Simulation summary

formula & case & method & remark & result \\
\hline
adsorbate-free monoclinic WO3(001) & band of the W-O stretch of O bonded to Hf and W (one mode per cell) at the reacting site after the step HfCl4 → HfCl3* + Cl*, 1.1 nm² cell & DFT-PBEsol & not checked against measurements; the product may have lower forms; rough, from few k-points & integrated IR absorption intensity per cell, summed over both in-plane polarisations 350 km/mol \\
α-cristobalite SiO2(101) slab bearing 4.9 single silanols (≡Si-OH) per square nanometer of surface & band of the torsion of OH bonded to Hf (one mode per cell) at the reacting site before the step Hf-O-H* + Zr(NMe2)4 → Hf-O-Zr(NMe2)3* + HNMe2 (earlier: HfCl4 binds at O-H and loses Cl as HCl, then H2O replaces the grafted group's Cl with OH, releasing HCl (three times)), 1.6 nm² cell & r²SCAN+rVV10 & not checked against measurements; less sure, as it couples to atoms that were held & IR intensity per cell with the field normal to the surface 24 km/mol \\
amorphous Al2O3 with 7.2 OH per nm² & band of the bend of OH bonded to two Al (the highest in wavenumber of 4 such; one mode per cell) at the reacting site after the step O-H* + HfCl4 → O-HfCl3* + HCl, 1.1 nm² cell & r²SCAN+rVV10 & not checked against measurements; one small patch, and a learned potential made the glass; other bonds also changed, which the equation doesn't show; the product may have lower forms & IR intensity per cell with the field normal to the surface 5.3 km/mol \\
sphalerite-type ZnS(110) with a 2:1 mix of molecular and dissociated (SH + H) H2S, totaling one molecule per surface Zn & band of the S-H stretch of weakly hydrogen-bonded SH bonded to three Zn (one mode per cell) at the reacting site before the step S-H* + HfCl4 → S-HfCl3* + HCl, 1.2 nm² cell & DFT-PBEsol & not checked against measurements & IR intensity per cell with the field normal to the surface 6.6 km/mol \\